First-principles data

HSE gives cesium strontium fluoride (CsSrF₃) (R3̄c, rhombohedral) a calculated band gap Eg of 8.48 eV.

HSE predicts that Tl₂HgNp₃O₁₂ (C2/m, monoclinic) has a calculated band gap Eg of 2.62 eV.